orthorhombic ordered Mg0.6Zn0.2Cd0.2 in No. 44, at 1 GPa
functional: DFT (PBEsol)
lowest optical phonon at the zone centre (negative if imaginary): 50.86 cm⁻¹

tetragonal RbCuSe in No. 139
functional: r²SCAN+D3(BJ)-ATM
mean electronic relative permittivity: 3.469
long-wavelength refractive index (mean over directions): 1.863

cubic Ni4InGe3 in No. 229
functional: HSE06 hybrid DFT
energy of formation: -0.07 eV per atom

rhombohedral ZnB2GeO6 in No. 148
functional: AFQMC
cohesive energy: 5.627 eV/atom

ZrAuCd2 in P4/mmm
functional: optB88-vdW
volume: 20.6 Å³ per atom

rhombohedral ZnIn4N4S in No. 160, +1% equibiaxial strain in (0001)
functional: r2SCAN meta-GGA
lowest optical phonon at the zone centre (negative if imaginary): 44.16 cm⁻¹

tetragonal TiNb2Si2 in No. 127
functional: MS2
density of states within about 0.4 eV of the Fermi level: 0.351 states/eV per atom

zircon-type YAsO4 in I41/amd
functional: WC
theoretical band gap: 3.83 eV